* CsRbSnI4 (space group I4mm): r2SCAN+rVV10 calculated least direct gap 0.94 eV, calculated band gap with spin-orbit coupling 0.73 eV
* Au1 C1 Ir1 Sr2 (space group P4/mmm): r2SCAN states at Fermi level with spin-orbit coupling 0.34 per eV per atom
* C10H11Br3N4NiO (space group P-1): r2SCAN+rVV10 shifted to the HSE06 gap refractive index at long wavelengths 1.79, electronic permittivity 3.19, refractive index at 589 nm 1.83, birefringence at long wavelengths 0.307, birefringence at 589 nm 0.342, Abbe number 24
* Ir1 Mn1 O8 Rh2 (space group Cmmm): r2SCAN+U interband ε2 (3 eV) 7.2, interband ε2 (5 eV) 7.0
* SrCaFe2O5 (space group Pna21): r2SCAN+U shifted to the HSE06 gap refractive index at long wavelengths 2.03, electronic permittivity 4.13, refractive index at 589 nm 2.11, birefringence at long wavelengths 0.037, birefringence at 589 nm 0.041, Abbe number 18
* C₂H₈ClNS (space group P2₁/c): r2SCAN+rVV10 electron effective mass 2.30 electron masses
* La2Pd2Al3 (space group C2/m): r2SCAN states at the Fermi level 0.64 per eV per atom
* C1 La2 P2 Ru2 (space group C2/m): r2SCAN bulk modulus 127 GPa